[DFT-HSE06] MgMoF6 in R-3, No. 148: ΔE_f = -3.04 eV per atom
[RPA@r²SCAN] Nb2Ti2CN3 in Pm, No. 6: ΔE_f = -1.03 eV per atom
[MS0] ScGaAlN3 in P-3m1 (remark: doubtful: it includes the strain energy of another functional's geometry): ΔE_f = -1.09 eV per atom
[DFT-r2SCAN] ordered Zr0.75Ti0.25CoSi in I4mm, No. 107: ΔE_f = -0.77 eV per atom
[DFT-PBEsol] BaMg2Au in Cmcm, No. 63: ΔE_f = -0.46 eV per atom
[SCAN] Pt8NiAu in P4/m, No. 83 (remark: doubtful: it includes the strain energy of another functional's geometry): ΔE_f = -0.03 eV per atom
[DFT-PBEsol] Cd2SnS2Te in P3m1, No. 156: ΔE_f = -0.35 eV per atom
[r²SCAN+D3(BJ)] KNa2PO3S in Cm (remark: doubtful: it includes the strain energy of another functional's geometry): ΔE_f = -2.13 eV per atom
[DFT-HSE06] TaNi6In in P-6m2, No. 187 (remark: doubtful: it includes the strain energy of another functional's geometry): ΔE_f = -0.14 eV per atom
[DFT-PBEsol] Ga4Al2PSb5 in P3m1, No. 156: ΔE_f = -0.14 eV per atom
[DFT-r2SCAN] LiPd2Cu9 in P-3m1, No. 164: ΔE_f = -0.08 eV per atom
[optB88-vdW] TiIr4Al5 in P4/mmm, No. 123 (remark: doubtful: it includes the strain energy of another functional's geometry): ΔE_f = -0.85 eV per atom